Computed values

O vacancy near the interface of a HfO2 and SiO2 bilayer on Si(001), HfO2 outermost, 1.8 Å into the amorphous HfO2 from interface 3, the second SiO2/HfO2 interface, bonded to 3 hafnium atoms; r2SCAN (remark: one site in one model; one charge is only metastable; the glass itself may hold the carrier; the same calculation in HSE06 missed its lab check); thermodynamic charge-state transition energy (+1/0) from the top of the silicon valence band: 1.00 eV
O interstitial near the SiO2/Si(001) interface (model 2), d = 5.7 Å into a-SiO2 (interface 2), coordination 1 O + 1 Si for charge 0 and 2 Si for charge -2; HISS (remark: one site in one model; the same calculation in HSE06 missed its lab check); thermodynamic charge-state transition energy (0/-2) from the top of the silicon valence band: 0.95 eV